First-principles data

crystal  space group  functional  result
K3EuSi2O7  #194  r2SCAN  average atomic basin volume of potassium from Bader analysis 19.6 Å3; average atomic basin volume of europium from Bader analysis 14.8 Å3; average atomic basin volume of silicon from Bader analysis 2.8 Å3; average atomic basin volume of oxygen from Bader analysis 17.4 Å3
Cs2AuBr5  #107  r²SCAN+rVV10  electron effective mass m* 3.20 m_0